First-principles data

## a-Al2O3 (7.2 OH/nm²), surface Al atom (bonded to 5 O, and to O of the adsorbate; 1.9 Å below the adsorbate-free surface's top heavy atom) beside intact adsorbed HCOOH, coverage 0.90 per nm²
r2SCAN+rVV10 results
remark: one small patch, and a learned potential made the glass; the surface is metastable, as it has a lower form; at best metastable, as a reacted form is lower
length of the shortest aluminum–oxygen bond: 1.82 angstrom
d_max(Al–O): 2.10 angstrom
Al–O(ads) bond length: 1.97 angstrom